DFT results

With PBEsol, we obtain for LiBGeO₄ in I4̄, #82 (-0.8% biaxial strain in the (001) plane) (remark: doubtful) a direction-averaged hole mass m_h (harmonic mean) of 3.783 m_e.

Calculations on tetragonal barium peroxide (at 2.5 GPa) with r2SCAN yield a direction-averaged hole mass m_h (harmonic mean) of 3.005 m_e.

With PBEsol, we obtain for zinc-blende aluminum arsenide (-0.8% biaxial strain in the (110) plane) a direction-averaged hole mass m_h (harmonic mean) of 0.236 m_e, a Voigt–Reuss–Hill shear modulus of 39.99 GPa, a Hill Young's modulus E_H of 102.0 GPa, a total energy per atom referenced to zero strain of 1.383 meV atom⁻¹ and a mean in-plane stress σ_∥ (positive = tensile) of -1.203 GPa. In the lab, unstrained AlAs (F-43m) shows a shear modulus of 44 GPa and a Young's modulus of 116 GPa.

Calculations on Ga₂AlP₃ in P3m1, #156 with PBE+D3 yield a direction-averaged hole mass m_h (harmonic mean) of 0.238 m_e.